DFT results

r2SCAN+rVV10 predicts that Pt4TiSSe9 (space group P3m1) has a volume per atom of 21.4 Å³ per atom.
EAM (force field) predicts that triclinic Co2Ni3Pt5Cu6 (space group P1, #1) (P1-type order, 41% pairs of dissimilar atoms) has a volume per atom of 12.4 Å³ per atom.
DFT-r2SCAN predicts that tetragonal Y8Fe2InGa5 (space group I4/mmm, #139) has a net magnetization of 0.18 μB per atom.
DFT-PBEsol gives orthorhombic Au2BiScSe4 (space group Amm2, #38) a heat of formation of -0.41 eV atom⁻¹.
DFT-PBEsol gives hexagonal Cs6AgAuO2 (space group P-6m2, #187) a volume per atom of 37.2 Å³ per atom.
TASK predicts that Ga3Al5As8 (space group Cm) (+2.25% uniaxial strain along [001]) has a computed electronic band gap of 1.94 eV.
DFT-PBEsol predicts that tetragonal Ca3BeN2O (space group P4/mmm, #123) has a computed lowest direct bandgap of 1.362 eV.
DFT-PBEsol predicts that monoclinic Y4Co2Sn5 (space group C2/m, #12) has a θD from elastic constants of 287.4 K.
DFT-r2SCAN predicts that hexagonal Ti3Co2Au3 (space group P-62m, #189) (pressurized to 8 GPa) has a volume per atom of 14.3 Å³ per atom.
DFT-HSE06 predicts that monoclinic Rb2Pt4SeS5 (space group Cm, #8) has an electron band mass of 0.47 m_e.
PBEsol+D3 gives orthorhombic KTlCdSnSe4 (space group I222, #23) a volume per atom of 26.7 Å³ per atom.
r2SCAN+rVV10 gives orthorhombic TaIr (space group Pmma, #51) (remark: doubtful: it includes the strain energy of another functional's geometry) a heat of formation of -0.63 eV atom⁻¹.